Calculated properties

CsInI2 (Pnma) was studied in r2SCAN+rVV10, where its computed band gap equals 0.8 eV. Within the Boltzmann equation for a metal (r2SCAN, scaled by Ziman's formula, with PBEsol's spin-orbit correction), SrAuIn6 (P4/mmm) is found to have a phonon-limited resistivity at 77 K by Ziman's formula in r2SCAN, with any correction for spin-orbit coupling of 5.30 μΩ cm. cubic LiAl7 (Fm-3m) was studied in r²SCAN, where its formation energy equals 0.0 eV/atom. Within r²SCAN, the orthorhombic Cu2Au(1 3 1) surface (Cmmm) is found to have a work function of 4.9 eV. orthorhombic LaBiO2Te (Cmcm) was studied in HSE06, where its computed band gap equals 1.6 eV. Within HSE06, monoclinic YAlSe2Cl2 (P2/c) is found to have a computed band gap of 4.2 eV. Within r²SCAN, the (001) surface of K2TiCdSi2 (P-4m2) is found to have a surface energy of 0.1 J/m2. Within HSE06+D3, orthorhombic La2TiO5 is found to have a formation energy of -3.6 eV/atom. Within G0W0 from r2SCAN, orthorhombic SnNb3O8 (Pmmm) is found to have a narrowing of the bands at the Fermi level by G0W0 from r2SCAN of 6 %, an occupied bandwidth by G0W0 from r2SCAN of 1.24 eV and a quasiparticle weight Z at the Fermi level by G0W0 from r2SCAN of 0.60. Within HSE06, GaSe3 (P-1) is found to have a volume of 31 Å³/atom. Sr4HfO6 (R-3c) was studied in r²SCAN, where its volume equals 16 Å³/atom. Within r2SCAN+rVV10, MgCdS2 (P3m1) (temperature: 300) is found to have a lattice thermal conductivity along c at 300 K by the Boltzmann equation in r2SCAN of 3.13 W/(m K). orthorhombic CdSb2 (Pna21) was studied in r²SCAN, where its magnetic moment equals 0.0 μB/atom. Within r²SCAN, tetragonal BiSn2O6 (P42/mnm) is found to have a magnetic moment of 0.0 μB/atom. Within r2SCAN+rVV10, TiSn2O4 (Pbam) is found to have a magnetic moment of 0.0 μB/atom. Within perturbation theory (r2SCAN), tetragonal HgZnGeTe4 (I-4) (temperature: 600, bands: hse06, carriers: electrons, doping: 19) is found to have an electronic permittivity, as AMSET was given it of 11.7.